Computed values

| Compound | Space group | Method | Result |
|---|---|---|---|
| C10H21NO3 | P21 | r2SCAN+rVV10 | electron density of states mass 2.1 m_e; effective density of conduction states at 300 K 7.5e+19 per cm³; distance to the next conduction band 0.48 eV; hole density of states mass 21 m_e; effective density of valence states at 300 K 2.4e+21 per cm³; distance to the next valence band 0.00 eV |
| BiSbS3 | Pnma | r2SCAN+rVV10 | shear modulus 19.3 GPa; Young's modulus 48.7 GPa; Poisson ratio 0.26; density 5.72 g/cm³; hydrostatic bulk modulus 31.6 GPa; universal anisotropy index 1.6 |
| C12H6N4 | P21/c | r2SCAN+rVV10 | nearest neighbours (C–H) 1.08 Å; nearest neighbours (C–N) 1.16 Å |
| Ba4Cu3SnO9 | Pm-3n | r2SCAN+U | energy above hull 35 meV/atom; density 6.53 g/cm³; formation energy with spin-orbit coupling -2.070 eV/atom |
| Cs2RbCu2F7 | I4/mmm | r2SCAN+U | electrons per atom (filled shells, F 2p) 5.8; band centre from the valence band top (filled shells, F 2p) -2.87 eV |
| C8H4ClNO2Te | P21/c | r2SCAN+rVV10 | field gradient Vzz (Cl) 16.1 ×10²¹ V/m²; field gradient's asymmetry (Cl) 0.06; quadrupole coupling size (Cl) 31.9 MHz; highest NQR line (Cl) 15.9 MHz |
| LiBeAsO4 | I-4 | DFT-r2SCAN | mean Bader basin volume (Li) 3.3 Å³; mean Bader basin volume (Be) 1.3 Å³; mean Bader basin volume (As) 7.5 Å³; mean Bader basin volume (O) 15.5 Å³ |
| La4PN2 | Cmcm | DFT-r2SCAN | shear modulus 40.2 GPa; Young's modulus 103 GPa; Poisson ratio 0.28; density 6.50 g/cm³; hydrostatic bulk modulus 78.9 GPa; universal anisotropy index 0.19 |